Simulation summary

Formula	System	Functional	Result
the gas-phase reaction HfCp2Cl2 + Si(OSiH3)3 → HfCp2Cl + SiCl(OSiH3)3	second reactant: a molecular model of an E′ centre, which is a threefold Si with an unpaired electron; surface modeled: silica	ωB97X-D3(BJ)	length of the first reactant's hafnium–chlorine bond undergoing reaction 2.41 Å; Hf–Cl Mayer bond order in the first reactant (reacting bond) 1.03; atomic charge of Hf in the first reactant from Hirshfeld population analysis 0.51 e
reactant complex (RC) for the ligand-exchange reaction Hf(CH3)Cl3 + Al(CH3)3 → Hf(CH3)2Cl2 + Al(CH3)2Cl in the gas phase	spin singlet	ωB97X-D3(BJ)	scissile Hf–Cl bond distance 2.36 Å; MBO of the Hf–Cl bond that breaks in the reaction 1.17; scissile Al–C bond distance 2.04 Å; MBO of the Al–C bond that breaks in the reaction 0.74; d(Hf–C) for the bond formed by the reaction 2.53 Å; Hf-C Mayer bond order (bond formed by the reaction) 0.44